Q: What does SevenNet-0 (machine-learned potential) give for MoVN2 (P4/mmm, tetragonal)?
A: The average volume per atom is 9 Å^3/atom.

Q: What does rigid-ion Morse (force field) give for MgZnSn2O6 (R3) (+2% biaxial strain in the (0001) plane)?
A: The average volume per atom is 12 Å^3/atom.